the aqueous cleavage of the Sn-O bond of Sn(OH)3-OSn(OH)3 (a cluster model of SnO2) by NH2OH (by its O), 3 further explicit waters, etchant at 1 mol/L, a path on which the metal first binds the new group / ωB97M-V/SMD//B3LYP-D4 (remark: this method missed its lab check; includes the metal's uptake of water; the metal may hold too few waters; forms with a further bridge, which can be much lower, were left out) / Gibbs free energy of the first transition state (Sn-O bond formation and H transfer) relative to the separated reactants at 25 °C: -79.5 kJ mol⁻¹ / Gibbs free energy of the intermediate (bond intact, new non-water ligand on the metal) relative to the separated reactants at 25 °C: -109.4 kJ mol⁻¹ / Gibbs energy of the Sn–O cleavage transition state (TS2) at 25 °C measured from the reactants at infinite separation: -67.5 kJ mol⁻¹ / ΔGPC relative to isolated reactants (T = 25 °C): -69.4 kJ mol⁻¹
the aqueous cleavage of the Si-H bond of Si(OSiH3)(SiH3)2-H (a cluster model of silicon's native oxide) by NH2O⁻, 3 further explicit waters, etchant at 1 mol/L, associative path / ωB97M-V/C-PCM//B3LYP-D4 (remark: this method missed its lab check) / Gibbs free energy of the first transition state (Si-O bond formation and H transfer) relative to the separated reactants at 25 °C: 8.8 kJ mol⁻¹ / free energy of the adduct intermediate relative to the isolated reactants at 25 °C: -27.6 kJ mol⁻¹ / free energy of the second transition state (Si–H bond breaking and hydrogen transfer) with respect to the isolated reactants at 25 °C: 49.3 kJ mol⁻¹ / ΔGPC relative to isolated reactants (T = 25 °C): -91.1 kJ mol⁻¹
the aqueous cleavage of the Sn-O bond of SnF3-OSn(OH)3 (a cluster model of SnO2) by H3PO4, 3 further explicit waters, etchant at 1 mol/L, a path on which the metal first binds the new group / ωB97M-V/C-PCM//B3LYP-D4 (remark: this method missed its lab check; no saddle was found, so a constrained structure stands in for it; includes the metal's uptake of water; the metal may hold too few waters; forms with a further bridge, which can be much lower, were left out) / Gibbs free energy of the first transition state (Sn-O bond formation) relative to the separated reactants at 25 °C: -124.6 kJ mol⁻¹ / Gibbs energy of the Sn–O cleavage transition state (TS2) at 25 °C measured from the reactants at infinite separation: -112.6 kJ mol⁻¹
water attack on Si(OH)3-F with Si–F bond rupture in aqueous media, 1 further explicit water, in pure water, associative path / ωB97M-V/SMD//B3LYP-D4 (remark: this method missed its lab check; in ωB97M-V/SMD it lies below a neighboring minimum, so is no barrier from that side) / Gibbs free energy of the first transition state (Si-O bond formation) relative to the separated reactants at 25 °C: 34.2 kJ mol⁻¹